formula  case  functional  remark  spin-up areal resistance [fΩ m²]  spin-down resistance-area product [fΩ m²]
Mn substituting for Sc at the Σ11 (113)[1-10] symmetric tilt grain boundary in L12 Al3Sc  0.9 solute atoms per nm²  LDA + Landauer transport  the same calculation in r2SCAN missed its lab check on pure metals' clean boundaries; what a magnetic solute adds depends strongly on the functional; may not be converged  3.46  3.46